First-principles data

Within detailed balance with unit sticking on optB88-vdW//rev-vdW-DF2, Mo(N(CH3)2)4 adsorbed on Mo(321) (remark: the same calculation in rev-vdW-DF2 missed its lab check on binding energies; some starts fell apart, so it may be short-lived) is found to have a log10 of the desorption rate constant in s⁻¹ at 200 °C of -23.2, a log10 of the desorption rate constant in s⁻¹ at 300 °C of -15.3 and a log10 of the desorption rate constant in s⁻¹ at 400 °C of -9.8.